Computed values

We ran GGA-PBE on NbO4V in I-4m2 and found that its net magnetic moment is 0.3 μB/atom.
We ran GGA-PBE on the (110) surface of Fe2PtPd in Pmmm (4.3 Å film) and found that its net magnetic moment is 1.7 μB/atom.
When Ba2F2Mn2OSe2 in I4/mmm is calculated with AM05, the net magnetic moment is 1.1 μB/atom.
When the (010) surface plane of Fe3NiSi2 in Amm2 (3.9 Å thick film) is calculated with GGA-PBEsol, the net magnetic moment is 1.0 μB/atom.
When the (001) surface of CoCu in Pmmn (20.1 Å film) is calculated with GGA-PBEsol, the net magnetic moment is 0.8 μB/atom.
We ran DFT-LDA on the (110) surface plane of D03 triiron silicide (5.9 Å thick film) and found that its net magnetic moment is 1.4 μB/atom.
We ran GGA-PBEsol on a slab model of the (100) surface of TiSe (titanium monoselenide) (thickness of about 10 Å, with substitution of the outermost Se by B) and found that its net magnetic moment is 0.1 μB/atom.
We ran GGA-PBE on the (100) surface of Sr2HfRuO6 in I4/m (8.5 Å film) and found that its net magnetic moment is 0.2 μB/atom.